Computed values

Formula & Space group & System & Functional & Remark & Result \\
\hline
rocksalt TaC & - & - & DFT-PBEsol & not checked against measurements & Sharvin conductance per unit area through the (001) plane 0.952 ×10¹⁵ S/m²; Sharvin conductance per unit area through the (110) plane 1.09 ×10¹⁵ S/m²; Sharvin conductance per unit area through the (111) plane 1.15 ×10¹⁵ S/m²; mean ballistic G/A, averaged over all planes 1.08 ×10¹⁵ S/m² \\
orthorhombic Ge5 Y3 & Fdd2, no. 43 & r2SCAN structure, axes a < c < b & DFT-PBEsol & - & Sharvin conductance per unit area through the (111) plane 0.257 ×10¹⁵ S/m² \\
fluorite-type ScH2 & Fm-3m & r2SCAN structure & DFT-PBEsol & - & Sharvin conductance per unit area through the (001) plane 0.546 ×10¹⁵ S/m²; Sharvin conductance per unit area through the (110) plane 0.590 ×10¹⁵ S/m²; Sharvin conductance per unit area through the (111) plane 0.624 ×10¹⁵ S/m² \\
Lu6Ni2Sn & Immm & r2SCAN structure, axes a < b < c & DFT-PBEsol & - & Sharvin conductance per unit area through the (111) plane 0.202 ×10¹⁵ S/m² \\
WC-type TaN & - & r2SCAN structure & r2SCAN + SOC & its Fermi surface is small, so slight doping could change this greatly & Sharvin conductance per unit area through the (0001) plane 0.00937 ×10¹⁵ S/m²; Sharvin conductance per unit area through the (10-10) plane 0.0116 ×10¹⁵ S/m²; Sharvin conductance per unit area through the (11-20) plane 0.0116 ×10¹⁵ S/m²; Sharvin conductance per unit area through the (10-11) plane 0.0110 ×10¹⁵ S/m² \\
orthorhombic Ca1 In1 Rh1 & Pnma, no. 62 & r2SCAN structure, axes b < a < c & DFT-PBEsol & - & Sharvin conductance per unit area through the (001) plane 0.466 ×10¹⁵ S/m²; Sharvin conductance per unit area through the (100) plane 0.441 ×10¹⁵ S/m²; Sharvin conductance per unit area through the (010) plane 0.505 ×10¹⁵ S/m²; Sharvin conductance per unit area through the (110) plane 0.527 ×10¹⁵ S/m²; Sharvin conductance per unit area through the (101) plane 0.442 ×10¹⁵ S/m²; Sharvin conductance per unit area through the (011) plane 0.519 ×10¹⁵ S/m² \\
tetragonal Cu1 Lu1 Sb2 & P4/nmm, no. 129 & r2SCAN structure & DFT-PBEsol & - & Sharvin conductance per unit area through the (001) plane 0.235 ×10¹⁵ S/m²; Sharvin conductance per unit area through the (100) plane 0.508 ×10¹⁵ S/m²; Sharvin conductance per unit area through the (110) plane 0.450 ×10¹⁵ S/m²; Sharvin conductance per unit area through the (101) plane 0.479 ×10¹⁵ S/m²; Sharvin conductance per unit area through the (111) plane 0.438 ×10¹⁵ S/m² \\
tetragonal B1 La1 N1 Ni1 & P4/nmm, no. 129 & r2SCAN structure & DFT-r2SCAN & - & Sharvin conductance per unit area through the (001) plane 0.465 ×10¹⁵ S/m²; Sharvin conductance per unit area through the (100) plane 0.690 ×10¹⁵ S/m²; Sharvin conductance per unit area through the (110) plane 0.696 ×10¹⁵ S/m²; Sharvin conductance per unit area through the (101) plane 0.654 ×10¹⁵ S/m²; Sharvin conductance per unit area through the (111) plane 0.670 ×10¹⁵ S/m² \\
ZrRhSn & P-62c & r2SCAN structure & DFT-HSE06 & - & Sharvin conductance per unit area through the (0001) plane 0.355 ×10¹⁵ S/m²; Sharvin conductance per unit area through the (10-10) plane 0.108 ×10¹⁵ S/m²; Sharvin conductance per unit area through the (11-20) plane 0.111 ×10¹⁵ S/m²; Sharvin conductance per unit area through the (10-11) plane 0.244 ×10¹⁵ S/m² \\
rhombohedral Bi2 Ge3 Te6 & R3m, no. 160 & r2SCAN structure & DFT-PBEsol & without dispersion, so weakly bound layers or chains may lie too far apart; it has a gap, or nearly one, in some functional, so may be no metal & Sharvin conductance per unit area through the (0001) plane 0.0402 ×10¹⁵ S/m²; Sharvin conductance per unit area through the (10-10) plane 0.0586 ×10¹⁵ S/m²; Sharvin conductance per unit area through the (11-20) plane 0.0602 ×10¹⁵ S/m²; Sharvin conductance per unit area through the (10-11) plane 0.0587 ×10¹⁵ S/m² \\
MnP-type NiSi & - & - & RPBE & not checked against measurements & Sharvin conductance per unit area through the (111) plane 0.613 ×10¹⁵ S/m²; mean ballistic G/A, averaged over all planes 0.597 ×10¹⁵ S/m² \\
ScAg2 & I4/mmm & r2SCAN structure & r2SCAN + SOC & - & Sharvin conductance per unit area through the (001) plane 0.411 ×10¹⁵ S/m²; Sharvin conductance per unit area through the (100) plane 0.438 ×10¹⁵ S/m²; Sharvin conductance per unit area through the (110) plane 0.482 ×10¹⁵ S/m²; Sharvin conductance per unit area through the (101) plane 0.451 ×10¹⁵ S/m²; Sharvin conductance per unit area through the (111) plane 0.474 ×10¹⁵ S/m² \\
cubic In1 Pd3 & Pm-3m, no. 221 & r2SCAN structure & DFT-PBEsol & - & Sharvin conductance per unit area through the (001) plane 0.755 ×10¹⁵ S/m²; Sharvin conductance per unit area through the (110) plane 0.778 ×10¹⁵ S/m²; Sharvin conductance per unit area through the (111) plane 0.783 ×10¹⁵ S/m² \\
Ni2B & I4/mcm & - & r2SCAN + SOC & not checked against measurements & Sharvin conductance per unit area through the (001) plane 1.10 ×10¹⁵ S/m²; Sharvin conductance per unit area through the (100) plane 0.810 ×10¹⁵ S/m²; Sharvin conductance per unit area through the (110) plane 0.870 ×10¹⁵ S/m²; Sharvin conductance per unit area through the (101) plane 1.04 ×10¹⁵ S/m²; Sharvin conductance per unit area through the (111) plane 1.02 ×10¹⁵ S/m²; mean ballistic G/A, averaged over all planes 0.963 ×10¹⁵ S/m² \\
CsCl-type RhIn & - & r2SCAN structure & DFT-HSE06 & the lattice has imaginary phonons at 295 K in one or more functionals & Sharvin conductance per unit area through the (001) plane 0.525 ×10¹⁵ S/m²; Sharvin conductance per unit area through the (110) plane 0.464 ×10¹⁵ S/m²; Sharvin conductance per unit area through the (111) plane 0.476 ×10¹⁵ S/m² \\
tetragonal C3 La2 Ni5 & P4/mbm, no. 127 & r2SCAN structure & DFT-PBEsol & - & Sharvin conductance per unit area through the (001) plane 0.101 ×10¹⁵ S/m²; Sharvin conductance per unit area through the (100) plane 0.110 ×10¹⁵ S/m²; Sharvin conductance per unit area through the (110) plane 0.104 ×10¹⁵ S/m²; Sharvin conductance per unit area through the (101) plane 0.105 ×10¹⁵ S/m²; Sharvin conductance per unit area through the (111) plane 0.106 ×10¹⁵ S/m² \\
1H-CaAlSi & - & r2SCAN structure & DFT-r2SCAN & - & Sharvin conductance per unit area through the (0001) plane 0.292 ×10¹⁵ S/m²; Sharvin conductance per unit area through the (10-10) plane 0.428 ×10¹⁵ S/m²; Sharvin conductance per unit area through the (11-20) plane 0.424 ×10¹⁵ S/m²; Sharvin conductance per unit area through the (10-11) plane 0.396 ×10¹⁵ S/m² \\
Y2Ir3Si5 & Ibam & r2SCAN structure, axes c < a < b & DFT-r2SCAN & - & Sharvin conductance per unit area through the (111) plane 0.273 ×10¹⁵ S/m² \\
B19 WIr & - & r2SCAN structure, axes b < a < c & DFT-HSE06 & - & Sharvin conductance per unit area through the (111) plane 1.01 ×10¹⁵ S/m² \\
orthorhombic La1 Sn2 & Cmmm, no. 65 & r2SCAN structure, axes a < c < b & LAK & - & Sharvin conductance per unit area through the (001) plane 0.382 ×10¹⁵ S/m²; Sharvin conductance per unit area through the (100) plane 0.450 ×10¹⁵ S/m²; Sharvin conductance per unit area through the (010) plane 0.293 ×10¹⁵ S/m²; Sharvin conductance per unit area through the (110) plane 0.441 ×10¹⁵ S/m²; Sharvin conductance per unit area through the (101) plane 0.406 ×10¹⁵ S/m²; Sharvin conductance per unit area through the (011) plane 0.379 ×10¹⁵ S/m² \\
cubic N1 V3 Zn2 & P4132, no. 213 & r2SCAN structure & DFT-HSE06 & this method found a gap on its coarse mesh, which may be false & Sharvin conductance per unit area through the (001) plane 0.144 ×10¹⁵ S/m²; Sharvin conductance per unit area through the (110) plane 0.140 ×10¹⁵ S/m²; Sharvin conductance per unit area through the (111) plane 0.141 ×10¹⁵ S/m² \\
CsCl-type CaTl & Pm-3m, no. 221 & r2SCAN structure & r2SCAN + SOC & - & Sharvin conductance per unit area through the (001) plane 0.466 ×10¹⁵ S/m²; Sharvin conductance per unit area through the (110) plane 0.576 ×10¹⁵ S/m²; Sharvin conductance per unit area through the (111) plane 0.638 ×10¹⁵ S/m² \\
Zr2InC MAX phase & - & r2SCAN structure & DFT-PBEsol & - & Sharvin conductance per unit area through the (0001) plane 0.142 ×10¹⁵ S/m²; Sharvin conductance per unit area through the (10-10) plane 0.418 ×10¹⁵ S/m²; Sharvin conductance per unit area through the (11-20) plane 0.396 ×10¹⁵ S/m²; Sharvin conductance per unit area through the (10-11) plane 0.413 ×10¹⁵ S/m² \\
Cu & Fm-3m & - & r2SCAN (VASP) & not checked against measurements & Sharvin conductance per unit area through the (001) plane 1.11 ×10¹⁵ S/m²; Sharvin conductance per unit area through the (110) plane 1.17 ×10¹⁵ S/m²; Sharvin conductance per unit area through the (111) plane 1.12 ×10¹⁵ S/m²; mean ballistic G/A, averaged over all planes 1.14 ×10¹⁵ S/m² \\
tetragonal Ge2 Ni2 Sr1 & I4/mmm, no. 139 & r2SCAN structure & DFT-HSE06 & - & Sharvin conductance per unit area through the (001) plane 0.539 ×10¹⁵ S/m²; Sharvin conductance per unit area through the (100) plane 0.770 ×10¹⁵ S/m²; Sharvin conductance per unit area through the (110) plane 0.731 ×10¹⁵ S/m²; Sharvin conductance per unit area through the (101) plane 0.772 ×10¹⁵ S/m²; Sharvin conductance per unit area through the (111) plane 0.734 ×10¹⁵ S/m² \\
Pt5Al3 & Pbam & r2SCAN structure, axes c < a < b & LAK & - & Sharvin conductance per unit area through the (001) plane 0.342 ×10¹⁵ S/m²; Sharvin conductance per unit area through the (100) plane 0.313 ×10¹⁵ S/m²; Sharvin conductance per unit area through the (010) plane 0.445 ×10¹⁵ S/m²; Sharvin conductance per unit area through the (110) plane 0.353 ×10¹⁵ S/m²; Sharvin conductance per unit area through the (101) plane 0.333 ×10¹⁵ S/m²; Sharvin conductance per unit area through the (011) plane 0.366 ×10¹⁵ S/m² \\
L12 ScRh3 & - & r2SCAN structure & DFT-r2SCAN & - & Sharvin conductance per unit area through the (001) plane 1.03 ×10¹⁵ S/m²; Sharvin conductance per unit area through the (110) plane 0.988 ×10¹⁵ S/m²; Sharvin conductance per unit area through the (111) plane 0.990 ×10¹⁵ S/m² \\
CsCl-type LiAg & - & r2SCAN structure & DFT-HSE06 & - & Sharvin conductance per unit area through the (001) plane 0.780 ×10¹⁵ S/m²; Sharvin conductance per unit area through the (110) plane 0.754 ×10¹⁵ S/m²; Sharvin conductance per unit area through the (111) plane 0.813 ×10¹⁵ S/m² \\
CoPtO2 & R-3m & r2SCAN structure & DFT-HSE06 & - & Sharvin conductance per unit area through the (0001) plane 0.0142 ×10¹⁵ S/m²; Sharvin conductance per unit area through the (10-10) plane 0.398 ×10¹⁵ S/m²; Sharvin conductance per unit area through the (11-20) plane 0.436 ×10¹⁵ S/m²; Sharvin conductance per unit area through the (10-11) plane 0.394 ×10¹⁵ S/m² \\
orthorhombic OsB2 & Pmmn & r2SCAN structure, axes a < c < b & LAK & - & Sharvin conductance per unit area through the (001) plane 0.441 ×10¹⁵ S/m²; Sharvin conductance per unit area through the (100) plane 0.431 ×10¹⁵ S/m²; Sharvin conductance per unit area through the (010) plane 0.557 ×10¹⁵ S/m²; Sharvin conductance per unit area through the (110) plane 0.452 ×10¹⁵ S/m²; Sharvin conductance per unit area through the (101) plane 0.451 ×10¹⁵ S/m²; Sharvin conductance per unit area through the (011) plane 0.503 ×10¹⁵ S/m² \\
cubic Nb & Im-3m, no. 229 & - & LAK & not checked against measurements & Sharvin conductance per unit area through the (001) plane 1.91 ×10¹⁵ S/m²; Sharvin conductance per unit area through the (110) plane 1.84 ×10¹⁵ S/m²; Sharvin conductance per unit area through the (111) plane 1.85 ×10¹⁵ S/m²; mean ballistic G/A, averaged over all planes 1.87 ×10¹⁵ S/m² \\
orthorhombic Cu1 Ni2 Ti1 & Pmmn, no. 59 & r2SCAN structure, axes a < c < b & DFT-PBEsol & - & Sharvin conductance per unit area through the (111) plane 0.640 ×10¹⁵ S/m² \\